| Formula | Space group | System | Functional | Remark | Result |
|---|---|---|---|---|---|
| Ca2PbF6 | P-3m1 | - | GLLB-SC | - | hole conductivity effective mass (directional harmonic mean) 2.455 mₑ |
| TaAgO3 | R-3c | +1.5% uniaxial strain parallel to [0001] | DFT (LDA) | - | hole conductivity effective mass (directional harmonic mean) 1.480 mₑ; E_strain 1.262 meV per atom; longitudinal stress in uniaxial tension (+) or compression (−) 2.420 GPa |
| InAl2As2Sb | Imm2 | -3% uniaxial strain along [001], other dimensions held | DFT-PBEsol | - | hole conductivity effective mass (directional harmonic mean) 0.142 mₑ |
| Li2SbNbO6 | P4/m | - | DFT-PBEsol | doubtful | hole conductivity effective mass (directional harmonic mean) 1.545 mₑ |
| ordered PbS0.25Se0.75 | Pmm2 | relaxed from a Pmm2 structure | r2SCAN+rVV10 | doubtful | hole conductivity effective mass (directional harmonic mean) 0.134 mₑ |
| ordered Ge0.5Si2.5N4 | Pm | - | DFT-r2SCAN | - | hole conductivity effective mass (directional harmonic mean) 1.073 mₑ |
| SnSrLi2S4 | I-42m | under an applied pressure of 2 GPa | DFT-r2SCAN | - | hole conductivity effective mass (directional harmonic mean) 0.815 mₑ |
| Mo4Se4TeS3 | Cm | +3% uniaxial strain along [100] | PBE+D3(BJ) | - | hole conductivity effective mass (directional harmonic mean) 1.147 mₑ; E_strain 2.695 meV per atom; longitudinal stress in uniaxial tension (+) or compression (−) 1.323 GPa |
| Al2InScN4 | I-4 | - | LAK | - | hole conductivity effective mass (directional harmonic mean) 1.626 mₑ |
| AlScYN3 | Imm2 | - | DFT-PBEsol | - | hole conductivity effective mass (directional harmonic mean) 0.376 mₑ |
| In6P5As | P3m1 | - | r2SCAN+rVV10 | - | hole conductivity effective mass (directional harmonic mean) 0.164 mₑ |
| ordered W0.25Mo0.75S2 | Imm2 | - | optB86b-vdW | - | hole conductivity effective mass (directional harmonic mean) 0.700 mₑ |
| HfSiO4 | P21 | - | DFT-r2SCAN | doubtful | hole conductivity effective mass (directional harmonic mean) 3.356 mₑ |
| Sc2SeTe2 | - | two-dimensional structure, εyy = +3%, other strain components zero, y in-plane and ⊥ shortest lattice vector | DFT-PBE | - | hole conductivity effective mass (directional harmonic mean) 0.197 mₑ; E_strain 4.968 meV per atom; uniaxial stress (tension positive) 2.039 N/m |
| MoS2 | - | sheet, -1.2% biaxial strain in its plane | RPBE | doubtful | hole conductivity effective mass (directional harmonic mean) 0.600 mₑ |
| ZrGeO4 | Cmmm | - | DFT-PBE | - | hole conductivity effective mass (directional harmonic mean) 1.716 mₑ |
| Al8Te2Se3S3 | Cm | -1.5% equibiaxial strain in (100) | r2SCAN+D3(BJ) | - | hole conductivity effective mass (directional harmonic mean) 0.375 mₑ; E_strain 4.455 meV per atom; direction-averaged in-plane stress σip (positive for tension) -1.891 GPa |
| Ti2PbBaO6 | Pmm2 | in the BaPbZr2O6 lattice | DFT-r2SCAN | doubtful | hole conductivity effective mass (directional harmonic mean) 1.348 mₑ |
| ScGaO3 | C2/m | in the GaAlO3 lattice | DFT-PBE | - | hole conductivity effective mass (directional harmonic mean) 1.843 mₑ |
| GeHfO3 | Amm2 | - | DFT-PBE | - | hole conductivity effective mass (directional harmonic mean) 0.848 mₑ |
| Ge2Si | I-4m2 | -1% equibiaxial strain in (110) | DFT-r2SCAN | - | hole conductivity effective mass (directional harmonic mean) 0.133 mₑ; E_strain 2.408 meV per atom; direction-averaged in-plane stress σip (positive for tension) -1.651 GPa |
| Ca2F3Cl | R3m | - | DFT-r2SCAN | - | hole conductivity effective mass (directional harmonic mean) 1.949 mₑ |
| Sn2SO5 | C2/m | in the Pb2SO5 lattice | SCAN | - | hole conductivity effective mass (directional harmonic mean) 2.462 mₑ |
| Sc2GaAlO6 | R3 | -1.5% biaxial strain in the (0001) plane | DFT-PBEsol | doubtful | hole conductivity effective mass (directional harmonic mean) 1.711 mₑ |
| AlYIn2N4 | I-4 | - | LAK | doubtful | hole conductivity effective mass (directional harmonic mean) 2.139 mₑ |
| Pb2ZrTiO6 | P4/mmm | - | DFT-r2SCAN | - | hole conductivity effective mass (directional harmonic mean) 0.462 mₑ |
| GaB3N2P2 | P3m1 | in the AlB3N2P2 lattice | r2SCAN+rVV10 | - | hole conductivity effective mass (directional harmonic mean) 1.298 mₑ |
| Zn4Te2SSe | Amm2 | at 6 GPa | PBE+D4+SOC | - | hole conductivity effective mass (directional harmonic mean) 0.207 mₑ |
| Bi2Al4O9 | Pbam | - | DFT-r2SCAN | - | hole conductivity effective mass (directional harmonic mean) 1.897 mₑ |
| Na2Si2O5 | Ccc2 | +0.5% equibiaxial strain in (001) | DFT-r2SCAN | doubtful | hole conductivity effective mass (directional harmonic mean) 3.878 mₑ |
| Ti2N2ClBr | Pmm2 | - | revPBE | doubtful | hole conductivity effective mass (directional harmonic mean) 0.301 mₑ |
| Al4GaInAs6 | C222 | - | DFT (LDA) | - | hole conductivity effective mass (directional harmonic mean) 0.169 mₑ |